With r2SCAN meta-GGA, we obtain for CaMgB6O8(OH)6·3H2O (P2/c) an elastic constant (C11) of 125 GPa, an elastic constant (C12) of 46.3 GPa, an elastic constant (C13) of 24.2 GPa, an elastic constant (C22) of 77.3 GPa, an elastic constant (C23) of 22.8 GPa and an elastic constant (C33) of 70.9 GPa.
With r²SCAN+rVV10, we obtain for C$_{12}$H$_{16}$FeN$_2$O$_8$ (C2/m) an elastic constant (C11) of 25.3 GPa, an elastic constant (C12) of 9.4 GPa, an elastic constant (C13) of 20.3 GPa, an elastic constant (C22) of 26.7 GPa, an elastic constant (C23) of 17.7 GPa and an elastic constant (C33) of 61.7 GPa.
Calculations on Pb$_4$BiO$_4$(PO$_4$) (P-1) with r²SCAN+rVV10 yield an elastic constant (C45) of 1.2 GPa, an elastic constant (C46) of 2.4 GPa and an elastic constant (C56) of -1.5 GPa.
With r2SCAN meta-GGA, we obtain for Na$_2$Te$_2$O$_5$ (C2/c) an elastic constant (C44) of 22.8 GPa, an elastic constant (C55) of 24.5 GPa, an elastic constant (C66) of 15.7 GPa, an elastic constant (C15) of 15.1 GPa, an elastic constant (C25) of -0.5 GPa and an elastic constant (C35) of 5.0 GPa.
With r2SCAN meta-GGA, we obtain for K$_2$NaGaO$_3$ (potassium sodium gallium oxide) (Cmme) an elastic constant (C44) of 27.5 GPa, an elastic constant (C55) of 47.2 GPa and an elastic constant (C66) of 25.2 GPa.
With r2SCAN meta-GGA, we obtain for intermetallic LaYRu$_2$Sn$_2$ (Cm) an elastic constant (C46) of 10.7 GPa.
With r²SCAN+U+rVV10, we obtain for C$_{14}$H$_{26}$Mo$_2$N$_3$NaO$_{17}$ (P1) an elastic constant (C45) of -0.9 GPa, an elastic constant (C46) of 1.7 GPa and an elastic constant (C56) of 0.1 GPa.
Calculations on SrAgScSe$_3$ (strontium silver scandium selenide) (P2$_1$/m) with r2SCAN meta-GGA yield an elastic constant (C11) of 61.6 GPa, an elastic constant (C12) of 28.3 GPa, an elastic constant (C13) of 41.5 GPa, an elastic constant (C22) of 106 GPa, an elastic constant (C23) of 37.1 GPa and an elastic constant (C33) of 86.3 GPa.
Calculations on intermetallic Cr$_8$Ru (I4/mmm) with r2SCAN meta-GGA yield an elastic constant (C11) of 289 GPa, an elastic constant (C12) of 53.4 GPa, an elastic constant (C13) of 39.5 GPa, an elastic constant (C33) of 318 GPa, an elastic constant (C44) of 108 GPa and an elastic constant (C66) of 115 GPa.
Calculations on Ni$_2$(SeO$_3$)(SeO$_4$) (Cm) with r²SCAN+U+rVV10 (remark: elastically unstable) yield an elastic constant (C44) of -6.7 GPa, an elastic constant (C55) of 18.4 GPa, an elastic constant (C66) of 18.2 GPa, an elastic constant (C15) of 1.1 GPa, an elastic constant (C25) of -13.9 GPa and an elastic constant (C35) of -1.8 GPa.
Calculations on Pd$_{13}$Ge$_2$ (palladium germanide) (P-1) with r2SCAN meta-GGA yield an elastic constant (C44) of 69.7 GPa, an elastic constant (C55) of 46.4 GPa, an elastic constant (C66) of 43.0 GPa, an elastic constant (C14) of 0.8 GPa, an elastic constant (C15) of 36.2 GPa and an elastic constant (C16) of -19.6 GPa.
With r²SCAN+rVV10, we obtain for AsOBr (C2) an elastic constant (C11) of 26.9 GPa, an elastic constant (C12) of 4.2 GPa, an elastic constant (C13) of 9.8 GPa, an elastic constant (C22) of 44.2 GPa, an elastic constant (C23) of 3.8 GPa and an elastic constant (C33) of 32.0 GPa.
Calculations on intermetallic Ir$_3$Zn$_5$ (I4/mmm) with r2SCAN meta-GGA yield an elastic constant (C11) of 327 GPa, an elastic constant (C12) of 85.8 GPa, an elastic constant (C13) of 172 GPa, an elastic constant (C33) of 239 GPa, an elastic constant (C44) of 112 GPa and an elastic constant (C66) of 25.9 GPa.
Calculations on intermetallic Ir$_5$In$_3$ (Cmmm) with r2SCAN meta-GGA yield an elastic constant (C11) of 289 GPa, an elastic constant (C12) of 194 GPa, an elastic constant (C13) of 200 GPa, an elastic constant (C22) of 316 GPa, an elastic constant (C23) of 168 GPa and an elastic constant (C33) of 323 GPa.
Calculations on intermetallic Mg$_2$NiCuGa$_4$ (Amm2) with r2SCAN meta-GGA yield an elastic constant (C44) of 39.7 GPa, an elastic constant (C55) of 58.0 GPa and an elastic constant (C66) of 58.6 GPa.
With r2SCAN meta-GGA, we obtain for intermetallic Rh$_3$IrSn$_4$ (Pm) an elastic constant (C44) of 35.9 GPa, an elastic constant (C55) of 86.0 GPa, an elastic constant (C66) of 101 GPa, an elastic constant (C15) of 0.5 GPa, an elastic constant (C25) of 0.4 GPa and an elastic constant (C35) of -0.2 GPa.
With r2SCAN meta-GGA, we obtain for Zn$_2$GeSiN$_4$ (P2$_1$) an elastic constant (C46) of -1.1 GPa.
With r2SCAN meta-GGA, we obtain for La$_3$NiC$_4$ (lanthanum nickel carbide) (C2/m) an elastic constant (C44) of 52.4 GPa, an elastic constant (C55) of 35.2 GPa, an elastic constant (C66) of 8.2 GPa, an elastic constant (C15) of -31.1 GPa, an elastic constant (C25) of 3.7 GPa and an elastic constant (C35) of 12.8 GPa.
With r²SCAN+rVV10, we obtain for CdAlAsSe (R3m) an elastic constant (C11) of 105 GPa, an elastic constant (C12) of 42.8 GPa, an elastic constant (C13) of 40.7 GPa, an elastic constant (C33) of 126 GPa, an elastic constant (C44) of 23.4 GPa and an elastic constant (C14) of -9.0 GPa.
With r2SCAN meta-GGA, we obtain for Y$_4$N$_2$S$_3$ (Pnnm) an elastic constant (C44) of 51.7 GPa, an elastic constant (C55) of 55.3 GPa and an elastic constant (C66) of 43.7 GPa.
Calculations on intermetallic Zn$_3$Sn (P-1) with r2SCAN meta-GGA yield an elastic constant (C45) of 1.6 GPa, an elastic constant (C46) of 2.2 GPa and an elastic constant (C56) of 0.3 GPa.
With r2SCAN meta-GGA, we obtain for intermetallic ScPd$_4$Sn (C2/m) an elastic constant (C44) of 54.8 GPa, an elastic constant (C55) of 31.3 GPa, an elastic constant (C66) of 61.7 GPa, an elastic constant (C15) of 7.1 GPa, an elastic constant (C25) of 5.4 GPa and an elastic constant (C35) of -2.4 GPa.
With r2SCAN meta-GGA, we obtain for La3CoGe (P21/m) an elastic constant (C46) of 3.5 GPa.
With r2SCAN meta-GGA, we obtain for Ca$_3$Au$_7$Ge$_4$ (calcium gold germanide) (Imm2) an elastic constant (C11) of 144 GPa, an elastic constant (C12) of 69.2 GPa, an elastic constant (C13) of 73.5 GPa, an elastic constant (C22) of 108 GPa, an elastic constant (C23) of 83.7 GPa and an elastic constant (C33) of 103 GPa.
Calculations on LiMgAl$_3$H$_{12}$ (lithium magnesium aluminum hydride) (P2$_1$/c) with r2SCAN meta-GGA yield an elastic constant (C46) of -0.6 GPa.
Calculations on Fe8Ge (I4/mmm) with r2SCAN meta-GGA (remark: elastically unstable) yield an elastic constant (C11) of 286 GPa, an elastic constant (C12) of 74.7 GPa, an elastic constant (C13) of 114 GPa, an elastic constant (C33) of 234 GPa, an elastic constant (C44) of 46.0 GPa and an elastic constant (C66) of -35.1 GPa.
Calculations on KC$_3$O$_4$N$_5$ (P2$_1$/c) with r2SCAN meta-GGA yield an elastic constant (C46) of -0.2 GPa.
Calculations on YCu$_4$P$_2$ (yttrium copper phosphide) (P4$_2$/mnm) with r2SCAN meta-GGA yield an elastic constant (C11) of 194 GPa, an elastic constant (C12) of 118 GPa, an elastic constant (C13) of 82.7 GPa, an elastic constant (C33) of 236 GPa, an elastic constant (C44) of 63.5 GPa and an elastic constant (C66) of 76.1 GPa.
With r2SCAN meta-GGA, we obtain for CoLa$_3$SiS$_7$ (No. 173) an elastic constant (C11) of 109 GPa, an elastic constant (C12) of 43.4 GPa, an elastic constant (C13) of 49.3 GPa, an elastic constant (C33) of 103 GPa and an elastic constant (C44) of 37.2 GPa.
Calculations on Ni$_6$Si$_5$ (nickel silicide) (P2$_1$/m) with r2SCAN meta-GGA yield an elastic constant (C46) of -4.3 GPa.
Calculations on C$_{10}$H$_{14}$Br$_2$ClN (P-1) with r²SCAN+rVV10 yield an elastic constant (C45) of -0.4 GPa, an elastic constant (C46) of 0.6 GPa and an elastic constant (C56) of 0.6 GPa.
Calculations on Ba$_2$Zn$_2$Si (barium zinc silicide) (C2/m) with r2SCAN meta-GGA yield an elastic constant (C11) of 59.8 GPa, an elastic constant (C12) of 15.9 GPa, an elastic constant (C13) of 20.6 GPa, an elastic constant (C22) of 69.3 GPa, an elastic constant (C23) of 15.7 GPa and an elastic constant (C33) of 49.0 GPa.